First-principles data

Formula  Symmetry  Case  Method  Result
Mn2NiO6  P-31m  -  HSE06  calculated band gap 0.19 eV
C16H12F3NO3  P-1  -  r2SCAN+rVV10 shifted to the HSE06 gap  calculated E_onset − Eg 0.06 eV
Ag2MnO6Te  R3  T = 600 K  r2SCAN+U  phonon thermal conductivity in the a direction inside one 100 nm grain 1.5 W/(m·K); intragranular κ_lat along the b axis (grain size 100 nm) 1.5 W/(m·K); single-grain lattice thermal conductivity κl (c axis, 100 nm grain) 0.61 W/(m·K)
Sr2NiSi  R3m  -  r2SCAN+rVV10  free-carrier plasma frequency 2.53 eV; Fermi-surface rms average of vF 2.92 ×10⁵ m/s; interconnect figure of merit ρλ 29.7 ×10⁻¹⁶ Ω m²; minimum plasma frequency 0.75 eV; plasma frequency along the direction where it is highest 3.05 eV; figure of merit ρλ along the optimal transport axis 21.3 ×10⁻¹⁶ Ω m²